Simulation summary

Pca2_1 HfO2 (111) slab in vacuum (2 cation layers), [001] polar axis, adsorbate-free, equilibrium in-plane lattice, areas and face polarity taken before relaxation
functional: HSE06 on r²SCAN+rVV10 geometries
remark: not checked against measurements; the film left that phase as it relaxed, and what it became depends on the search
surface excess energy per unit area relative to the parent crystal, averaged over both sides: 0.850 J/m²
energy with respect to the bulk monoclinic (P21/c) phase: 668.4 meV per cation
electron potential energy in vacuum outside the positive polar surface minus that outside the negative one: 0.00 eV

CHF3 adsorbed on fluorinated wurtzite ZnO(10-10), with 11.9 F per nm², coverage 0.75 per nm², intact
functional: RPBE-D3//r²SCAN+rVV10
remark: not checked against measurements; the surface is metastable, as it has a lower form
ΔE_ads (negative means binding): -0.16 eV

methylated amorphous SiO2 (a model of SiOCH), with 2.8 Si-CH3 and 1.4 OH per nm², reaction [C2H3O2]* + Ta(NMe2)5 → NMe2* + [C2H3O2]Ta(NMe2)4 (Ta(NMe2)5 = pentakis(dimethylamido)tantalum) at a full inhibitor layer of acetic acid (bound by AcOH + OH* → C2H3O2* + H2O; 0.7 per nm²), 1.45 nm² cell
functional: r²SCAN+rVV10
remark: not checked against measurements; one patch of a glass that a learned potential made; the slab may have a lower form
transition-state energy referenced to the reactants at infinite separation: 1.42 eV
transition-state energy relative to the adsorbed state: 2.06 eV
energy of the adsorbed products relative to the separated reactants: -1.65 eV
ΔE_rxn (separated reactants → separated products): -0.79 eV

an isolated pair of neutral Co and Zr atoms, lowest electronic state found, relative to the separate atoms
functional: scalar-relativistic PBE0
remark: not checked against measurements
interatomic potential energy U(r) at r = 1.2 Å: 31.98 eV
interatomic potential energy U(r) at r = 1.3 Å: 17.40 eV
interatomic potential energy U(r) at r = 1.4 Å: 8.657 eV
interatomic potential energy U(r) at r = 1.5 Å: 3.592 eV
interatomic potential energy U(r) at r = 1.6 Å: 0.795 eV
interatomic potential energy U(r) at r = 1.8 Å: -1.292 eV

bare β-Si3N4 (0001) surface, Al atom (bonded to 3 Cl, and to N of the surface) of intact adsorbed AlCl3, surface coverage 0.67 nm⁻²
functional: PBEsol ΔSCF on r²SCAN+rVV10 geometries
remark: its lab check passed, but had no case like this; the surface is metastable, as it has a lower form; its calibration, in a metal, may not carry over; at best metastable, as a reacted form is lower
BE(Al 2p3/2) relative to E_vac of the surface prior to adsorption (single-line experimental calibration): 81.06 eV

interstitial F in a non-crystalline In-Ga-Zn mixed oxide (In:Ga:Zn = 1:3:6 by moles of metal), at a site where it rests at charge -1 as a fluoride ion, with F bonded to Zn at 2.06 Å, Ga at 2.17 Å, Zn at 2.19 Å, Zn at 2.37 Å, Fermi level at the conduction band minimum, against ½F2
functional: HSE06 (relaxed in HSE06)
remark: a learned potential made the glass; not checked against measurements; one site in one model
formation energy at charge -1: -2.95 eV

the reaction CH2NH* → CH2N* + H* on Si-terminated IrSi(011) (axes b < a < c)
functional: harmonic transition-state theory on r²SCAN+rVV10//rev-vdW-DF2
remark: the same calculation in rev-vdW-DF2 missed its lab check on barriers
log10(k_1/s⁻¹), forward step, T = 200 °C: 3.8
log10(k_1/s⁻¹), forward step, T = 300 °C: 5.7
log10(k_1/s⁻¹), forward step, T = 400 °C: 7.0
log10 k_b (s⁻¹ per site, unit coverages) at 300 °C: 6.3
reactive sticking coefficient at 300 °C (log10): 0.0

gas-phase dissociative ionization e⁻ + AlH2(OMe) → AlH2⁺ + OCH3 + 2 e⁻
functional: r²SCAN-D4//ωB97X-D3(BJ)
remark: not checked against measurements
thermochemical onset at 0 K: 11.93 eV